| Formula | System | Functional | Remark | Mean initial-state O 1s binding-energy shift (relative to the same atoms without the defect) [eV] |
|---|---|---|---|---|
| amorphous In-Zn oxide (In:Zn = 5:1) | 20 O atoms (those within 4 Å of the defect) at an O vacancy with one H 4.1 Å away (charge +1; as H on metal; the missing O was bonded to 4 In; the metals nearest to the vacant site are In at 2.2 Å, In at 2.3 Å, In at 2.5 Å, In at 2.7 Å and Zn at 2.9 Å) | r2SCAN meta-GGA | not checked against measurements; a learned potential made the glass; without the cell's charged background, about 0.2 eV higher per unit of positive charge | 0.05 |